Simulation summary

formula & space group & system & method & calculated minimum direct band gap [eV] & observed \\
\hline
GaP & R-3m & - & WC & 1.121 & GaP (F-43m): smallest direct gap = 2.74 eV (gap at the Γ point) \\
GeN4Si2 & P21/m & +3% biaxial strain in the (001) plane & HSE06@PBE & 5.070 & - \\
HfO6Sr2Zr & P4/mmm & - & DFT-PBE & 3.755 & - \\
ordered Ge0.125Si0.875 & R3m & +1.6% biaxial strain in the (0001) plane & DFT-PBEsol & 0.845 & - \\